{"formula": "wurtzite aluminum arsenide", "sg": "No. 186", "case": "point defect Vac_Al^0, As-rich case, periodic cell with 36 atoms", "xc": "MACE-MPA-0 (machine-learned potential)", "E_form [eV]": 2.59}
{"formula": "Mg2CdCl6", "sg": "No. 162", "xc": "vdW-DF-C09", "formation energy per atom [eV/atom]": -1.92}
{"formula": "potassium phosphide", "sg": "No. 194", "case": "(0001) surface plane, 15.2 Å thick film", "xc": "PBE0@PBE", "calculated E_gap [eV]": 1.39}
{"formula": "Bi4Sb2Te3S6", "case": "2D sheet", "xc": "HSE06@PBE", "calculated E_gap [eV]": 1.16}